Calculated properties

Task: estimate the r2SCAN+U+rVV10 result for a (011)-oriented surface of Cu(HSO4)2 (space group No. 14).
Answer: ionization potential (IP) 8.68 eV

Q: What does HSE06 hybrid DFT give for NaGaGeO4 (space group No. 82)?
A: The computed minimum direct band gap is 5.36 eV and the computed Eg (with SOC) is 5.29 eV.

Q: What does RPBE give for the (201) surface of Mn4FeGa3 (space group P4/mmm) (slab: large)?
A: The E_ads(H) from RPBE is -0.81 eV, the E_ads(N) from RPBE is -0.89 eV and the hydrogen adsorption energy minus nitrogen adsorption energy calculated with the RPBE functional is 0.08 eV.

Task: estimate the r2SCAN+rVV10 result for CsSi3P2 (space group No. 43).
Answer: ρ_calc 3.18 g cm⁻³, formation energy with respect to competing phases 32 meV atom⁻¹ and E_coh per atom 4.05 eV atom⁻¹

Q: What does r2SCAN+rVV10 give for CsScTe3 (space group Cc)?
A: The computed Eg is 1.38 eV.

Task: estimate the r2SCAN meta-GGA result for KSbO3-type La3Ir3O11 (remark: the magnetic order is undecided).
Answer: maximum local moment m_max 0.44 Bohr magnetons, μ_0M_s 0.03 T, abs((N_↑ − N_↓)/(N_↑ + N_↓)) at EF 41 % and lowest energy among non-FM spin configurations, referenced to FM -12 meV per magnetic atom

Q: What does r2SCAN meta-GGA give for Hf3TaTl2B6 (space group No. 156)?
A: The ρ_calc is 12.54 g cm⁻³, the E_coh per atom is 6.38 eV atom⁻¹ and the electronic DOS g(EF) is 0.228 per eV per atom.

Task: estimate the r2SCAN meta-GGA result for Co3NiRh4Ga8 (space group Pm-3m).
Answer: magnetic moment 0.05 μ_B/atom

Q: What does r2SCAN meta-GGA give for ordered Hf0.5Ti0.5Ru (space group No. 123)?
A: The volume per atom is 15.7 Å^3/atom.

Q: What does r2SCAN meta-GGA give for Na2Pt2CuAg (space group C2/m)?
A: The ΔHf is -0.24 eV atom⁻¹.

Task: estimate the r2SCAN meta-GGA result for a (0001)-oriented surface of TiNbTc (space group No. 156).
Answer: specific surface energy 2.32 J m-2

Q: What does r2SCAN meta-GGA give for the (101) surface of MgNiIr4Zn2 (space group Pmm2)?
A: The specific surface energy is 1.76 J m-2.

Task: estimate the r2SCAN meta-GGA result for the (211) surface of Mo2FeB2 (space group P4/mbm).
Answer: WF 4.48 eV

Task: estimate the DFT (PBEsol) result for V14N15 (space group No. 187).
Answer: compression modulus 357 GPa

Task: estimate the r2SCAN meta-GGA result for KGdSnO4 (space group No. 113) (remark: the magnetic order is undecided).
Answer: magnetic moment 0.00 μ_B/atom

Task: estimate the r2SCAN meta-GGA result for Sc2HfN3 (space group No. 164).
Answer: ρ_calc 7.51 g cm⁻³, E_coh per atom 6.95 eV atom⁻¹ and electronic DOS g(EF) 0.173 per eV per atom

Task: estimate the HSE06 hybrid DFT result for Zr3O4S2 (space group I4/mmm).
Answer: ΔHf -2.96 eV atom⁻¹

Task: estimate the r2SCAN meta-GGA result for CsSc2OTe2 (space group No. 123).
Answer: ΔHf -2.06 eV atom⁻¹

Task: estimate the r2SCAN+rVV10 result for a (201)-oriented surface of tetragonal As2O5.
Answer: specific surface energy 0.98 J m-2

Task: estimate the r2SCAN meta-GGA result for Ga4Nb3O14 (space group No. 2).
Answer: G-modulus 72 GPa and Young's modulus 187 GPa

Task: estimate the r2SCANh result for Ge23MoN32 (space group R-3m).
Answer: computed Eg 1.31 eV

Task: estimate the r2SCAN meta-GGA result for Zr2GeN (space group No. 194).
Answer: compression modulus 166 GPa

Task: estimate the r2SCAN meta-GGA result for BaSr2In6O12 (space group No. 174).
Answer: magnetic moment 0.00 μ_B/atom

Q: What does r2SCAN meta-GGA give for Ni8Si (space group No. 139)?
A: The G-modulus is 99 GPa and the Young's modulus is 259 GPa.